DFT results

- Zn$_6$HfY$_2$ (P6/mmm, No. 191): DFT-r2SCAN G 55.8 GPa, E 138 GPa, Poisson's ratio σ 0.24, crystallographic density D$_x$ 7.42 g/cm^3, bulk modulus under hydrostatic loading 85.7 GPa, universal elastic anisotropy index 0.37
- VNbP (Pnma, No. 62): DFT-r2SCAN G 120 GPa, E 305 GPa, Poisson's ratio σ 0.28, crystallographic density D$_x$ 6.94 g/cm^3, bulk modulus under hydrostatic loading 226 GPa, universal elastic anisotropy index 0.35
- Al$_5$Co$_6$W (Cmmm, No. 65): DFT-r2SCAN G 114 GPa, E 285 GPa, Poisson's ratio σ 0.25, crystallographic density D$_x$ 7.82 g/cm^3, bulk modulus under hydrostatic loading 190 GPa, universal elastic anisotropy index 0.49
- La6FeAs2 (P-62m): r²SCAN+rVV10 G 24.4 GPa, E 62.8 GPa, Poisson's ratio σ 0.29, crystallographic density D$_x$ 6.92 g/cm^3, bulk modulus under hydrostatic loading 48.8 GPa, universal elastic anisotropy index 0.33
- GaPdMgSr (R3m, No. 160): DFT-r2SCAN G 20.3 GPa, E 53.0 GPa, Poisson's ratio σ 0.31, crystallographic density D$_x$ 4.82 g/cm^3, bulk modulus under hydrostatic loading 44.0 GPa, universal elastic anisotropy index 1.2
- TiZr$_3$ (P6$_3$/mmc, No. 194): DFT-r2SCAN G 42.6 GPa, E 112 GPa, Poisson's ratio σ 0.31, crystallographic density D$_x$ 6.09 g/cm^3, bulk modulus under hydrostatic loading 98.5 GPa, universal elastic anisotropy index 0.05
- BiY$_5$Te$_5$ (C2/m, No. 12): r²SCAN+rVV10 G 32.5 GPa, E 80.9 GPa, Poisson's ratio σ 0.24, crystallographic density D$_x$ 6.16 g/cm^3, bulk modulus under hydrostatic loading 52.4 GPa, universal elastic anisotropy index 1.4
- Ga$_2$Sr$_6$N (P2$_1$/c, No. 14): DFT-r2SCAN G 14.2 GPa, E 34.8 GPa, Poisson's ratio σ 0.22, crystallographic density D$_x$ 3.68 g/cm^3, bulk modulus under hydrostatic loading 19.8 GPa, universal elastic anisotropy index 0.99